DFT results

alpha-quartz SiO2 (space group P3221), interstitial C, charge +1, spin 1/2, about C1 symmetry, nucleus: O with 2 Si at 1.58 to 1.64 Å, 3.87 Å from the atom with the most spin
functional: DD-PBE0 on HSE06 geometries
remark: a lower, rearranged state exists
Fermi contact hyperfine coupling a_iso of ¹⁷O: -12.1 MHz
electron–nuclear dipolar coupling constant T for ¹⁷O (A∥ = A_iso + 2T): -4.25 MHz
¹⁷O quadrupole coupling constant: -5.21 MHz
net unpaired spin inside the atomic Voronoi polyhedron: 0.022 electrons

monoclinic HfO2 (space group P21/c), interstitial Ru, charge +3, spin 1/2, about Ci symmetry, nucleus: O with 4 Hf at 2.15 to 2.71 Å and 1 Ru at 2.18 Å, 2.18 Å from the atom with the most spin, mean of 2 alike
functional: HSE06
Fermi contact hyperfine coupling a_iso of ¹⁷O: 0.09 MHz
electron–nuclear dipolar coupling constant T for ¹⁷O (A∥ = A_iso + 2T): -1.82 MHz
¹⁷O quadrupole coupling constant: -5.52 MHz
quadrupole asymmetry parameter: 0.34
net unpaired spin inside the atomic Voronoi polyhedron: 0.000 electrons
site-projected net spin of p character (PAW sphere): -0.003 electrons